Computed values

ωB97X-D3(BJ) gives gaseous Ta(OH)2F3 a permanent dipole moment of 1.95 D.
rev-vdW-DF2 gives gaseous LiC11H28NOSi2, the monomer of Li2(hmds)2(C5H10O)2 (C5H10O has SMILES C1CCOCC1) (from the crystal with space group P21/c, 4 formula units per primitive cell) a total dipole moment of 7.07 D.
ωB97X-D3(BJ) predicts that gaseous Ta(CH3C(O)O)Cl4 has a permanent dipole moment of 3.50 D.
ωB97X-D3(BJ) predicts that gaseous Ru(CH2CHCH2)(N(CH3)2)(cod) (cod: 1,5-cyclooctadiene) has a permanent dipole moment of 1.39 D.
ωB97X-D3(BJ) gives gaseous Ru(NH2)2Cl4 (remark: spin-contaminated; a species has a lower, rearranged form) a permanent dipole moment of 0.58 D.
ωB97X-D3(BJ) predicts that gaseous W(PH2)Cl4 has a permanent dipole moment of 1.57 D.
rev-vdW-DF2 gives gaseous Zn(C11H11N2)2 (C11H11N2 has SMILES Cc1cc(C)c(-c2ccccn2)[n-]1) (from the crystal with space group P-1, 4 formula units per primitive cell) a total dipole moment of 2.84 D and a Zn-N bond length (avg.) of 1.999 angstrom.
ωB97M-V without VV10//ωB97X-D3(BJ) gives gaseous Rh(iPr-amd)(C2H4) (name: (N,N'-diisopropylacetamidinato)(ethylene)rhodium) a total dipole moment of 2.34 D.
rev-vdW-DF2 predicts that gaseous Co2(C11H28Si4)(CO)6 (C11H28Si4 has SMILES C#C[Si]([Si](C)(C)C)([Si](C)(C)C)[Si](C)(C)C) (from the crystal with space group Pbca, 8 formula units per primitive cell) has a total dipole moment of 3.72 D, a Co-C bond length (avg.) of 1.862 angstrom and a mean bridged Co-Co distance of 2.450 angstrom.
rev-vdW-DF2 gives gaseous Pd(C11H11N2)(hfac) (C11H11N2 has SMILES Cc1cc(C)c(-c2ccccn2)[n-]1) (from the crystal with space group P21/c, 4 formula units per primitive cell, an ordered model of a disordered crystal) a total dipole moment of 3.54 D, a Pd-O bond length (avg.) of 2.015 angstrom and a Pd-N bond length (avg.) of 1.989 angstrom.
ωB97X-D3(BJ) gives gaseous IrH(C2H5)I(CO)3 a permanent dipole moment of 3.84 D.
ωB97X-D3(BJ) predicts that gaseous Ru(HCOO)(acac)(CO)2 (acac: acetylacetonate) has a permanent dipole moment of 2.89 D.
ωB97X-D3(BJ) gives gaseous Pt(MeCp)Cl3 a permanent dipole moment of 10.14 D.
ωB97X-D3(BJ) gives gaseous MoO(OH)Cl2F a permanent dipole moment of 2.74 D.
scalar-relativistic r2SCAN predicts that an isolated pair of neutral La and Re atoms (lowest electronic state found, positive if the Re end is positive) has a net electric dipole at a pair distance of 0.9 Å of 2.66 D, a net electric dipole at a pair distance of 1 Å of -0.33 D, a net electric dipole at a pair distance of 1.1 Å of -0.69 D, a net electric dipole at a pair distance of 1.2 Å of -1.15 D, a net electric dipole at a pair distance of 1.3 Å of -1.33 D and a net electric dipole at a pair distance of 1.4 Å of -1.40 D.
ωB97X-D3(BJ) predicts that gaseous Zr(CH3)3Cl has a permanent dipole moment of 1.92 D.
ωB97X-D3(BJ) predicts that gaseous RhH(SiCl3)Cp has a permanent dipole moment of 3.34 D.
rev-vdW-DF2 gives gaseous Ir(thd)3 (from the crystal with space group C2/c, 4 formula units per primitive cell, hypothetical packing copied from the Sc analogue, an ordered model of a disordered crystal) a total dipole moment of 0.01 D and an Ir-O bond length (avg.) of 2.009 angstrom.
ωB97X-D3(BJ) predicts that gaseous W(CH3)6 has a permanent dipole moment of 1.19 D.
ωB97X-D3(BJ) predicts that gaseous TaH2Cp2(OH) has a permanent dipole moment of 2.36 D.
ωB97M-V without VV10//ωB97X-D3(BJ) predicts that gaseous LaH(iPr)2 (name: hydridodiisopropyllanthanum) has a total dipole moment of 3.21 D.
rev-vdW-DF2 gives gaseous Mn2(C8H6)(CO)6 (C8H6 has SMILES C1=CC2=CC=CC2=C1) (from the crystalline phase in P1̄ with Z_prim = 1) a total dipole moment of 0.00 D, a lowest normal-mode frequency (harmonic) of 19 1/cm and a Mn-C bond length (avg.) of 2.021 angstrom.
ωB97X-D3(BJ) gives gaseous SiCl(CH3)2(OC(CH3)(O)) a permanent dipole moment of 0.93 D.
ωB97X-D3(BJ) gives gaseous Mo(N(CH3)2)Cp(CO)2 a permanent dipole moment of 3.92 D.
ωB97X-D3(BJ) predicts that gaseous RuO(SiF3)F3 (remark: a species has a lower, rearranged form) has a permanent dipole moment of 2.59 D.
ωB97X-D3(BJ) predicts that gaseous Al(CH3)(NH2)Cl has a permanent dipole moment of 2.40 D.
ωB97X-D3(BJ) predicts that gaseous WO(N(CH3)2)F3 has a permanent dipole moment of 5.59 D.
ωB97X-D3(BJ) gives gaseous Pt(CH3CH2O)(MeCp)(CH3)2 a permanent dipole moment of 3.26 D.
ωB97X-D3(BJ) gives gaseous RuH(OSi(NH2)3)(cymene) (cymene: p-cymene) a permanent dipole moment of 2.92 D.
ωB97X-D3(BJ) gives gaseous Hf(N(CH3)2)3(SiHCl2) a permanent dipole moment of 5.49 D.
ωB97M-V without VV10//ωB97X-D3(BJ) predicts that gaseous W(CO)5(NMe3) (name: pentacarbonyl(trimethylamine)tungsten) has a total dipole moment of 6.58 D.
ωB97X-D3(BJ) gives gaseous Rh(N(CH3)2)(CO)4 a permanent dipole moment of 1.31 D.